Computed values

MgVI4 in R-3m, Sr substituting for Mg, 1 in 4 by MACE-MPA-0+D3(BJ) (machine-learned potential) → energy of substitution -1.37 eV
WRh2Cu, (100) surface slab, ~8 Å thick ({110} of the parent tetragonal lattice), outermost Cu replaced by Ag by WC → density of states N(E) averaged over approximately E_F ± 0.2 eV 1.015 states/eV per atom
AgAl in P21/m, neutral O interstitial, 32-atom cell by HSE → density of states N(E) averaged over approximately E_F ± 0.4 eV 0.192 states/eV per atom
Ca2NiTe4O10Cl2 in P-1, neutral Cl vacancy, 38-atom cell by GGA-PBEsol → net μ_spin per cell 3 μB, maximum local spin moment 1.454 μB
VRuCoSi3 in R3m, rhombohedral, point defect Cu_Ru, 1 out of 4 by DFT-LDA (remark: doubtful: it includes the strain energy of another functional's geometry) → energy of substitution 0.50 eV
In4Al7GeP12 in P1, close pair by r²SCAN+D3(BJ)-ATM (remark: doubtful: the reference from which the result counts may be unsound) → pair interaction energy E_int (negative values indicate attraction) -0.320 eV
Y2BiSbO8(010) in Cmmm, orthorhombic, 10.8 Å thin film by GGA-PBEsol → EA 6.66 eV
SrPtAs(110) in I41md, tetragonal, 13.6 Å thin film by DFT-LDA (remark: doubtful: it includes the strain energy of another functional's geometry) → E_surf 0.95 J/m2
Ir4Sb3AsS4 in R3, rhombohedral by PBE0 → theoretical bandgap energy 2.69 eV
ScIn2Se4 in R-3m, rhombohedral, 2D slab, 1 ML by r²SCAN+D3(BJ) → ΔE_f -1.00 eV per atom
GaNbO4 in P2/c, (010) surface, 16.7 Å film by r²SCAN → ionisation energy 7.71 eV
Co4GaSe8 in I-4m2, tetragonal, point defect S_Se (4-fold site), 1 out of 16 by r²SCAN+rVV10 → energy of substitution -0.38 eV
SrHfCu4Al2 in P-6m2, hexagonal, point defect Co_Cu (7-fold site), 1 out of 16 by r²SCAN → a 4.243 Å, cell parameter along the c axis 9.060 Å, doped-site bond distance d_avg, averaged over the 7 nearest neighbours 2.537 Å, relative variation of the volume per atom -0.166 %
HfAu5Zn4(110) in P4/mmm, tetragonal, 8.8 Å thin film by SevenNet-l3i5 (machine-learned potential) → E_surf 0.81 J/m2
Zr6RuS in P-1, triclinic by BEEF-vdW → density of states N(E) averaged over approximately E_F ± 0.4 eV 0.782 states/eV per atom
Hf2GeSb in R3m, rhombohedral, point defect Pb_Sb, 1 out of 13 by TM (remark: doubtful: it includes the strain energy of another functional's geometry) → energy of substitution 1.75 eV
B1 CeSb(001), 9.4 Å thin film by r²SCAN → theoretical bandgap energy 0.00 eV [expt.: bulk CeSb (Fm-3m): band gap = 0 eV (a metal, no gap)]
MgZrRh in Pnma, orthorhombic, point defect Cu_Rh, 1 out of 8 by HSE → density of states N(E) averaged over approximately E_F ± 0.4 eV 0.483 states/eV per atom
palmierite-type Ba3Nb2O8 in R-3m, Zr substituting for Ba (4-fold site), 1 in 6 by HSE (remark: doubtful: the moment doesn't fit the electron count, so bands are partly filled on this k-mesh) → theoretical largest E_g near the Fermi energy 3.984 eV, theoretical energy gap between occupied and unoccupied states 0.000 eV, net μ_spin per cell 1 μB, maximum local spin moment 0.358 μB
Al2MoO6 in P42/mnm, tetragonal by LAK → theoretical lowest direct band-gap energy E_dir 1.454 eV
Co2Pt in I4/mmm, neutral Pt-on-Co antisite, 27-atom cell, Pt-rich by DFT-LDA (remark: doubtful: it includes the strain energy of another functional's geometry) → defect formation enthalpy ΔH_f -0.28 eV
Al4PAs3 in P-4m2, Ge substituting for P, 1 in 4 by r²SCAN+D3(BJ)-ATM (remark: doubtful) → net μ_spin per cell 0.333 μB, maximum local spin moment 0.083 μB
CaPb2Te3 in Immm, orthorhombic by r²SCAN+rVV10 → electron band mass 0.17 mₑ
BaRuCoO5(010) in C2/c, monoclinic, 9.3 Å thin film by GGA-PBEsol (remark: doubtful) → E_surf 1.57 J/m2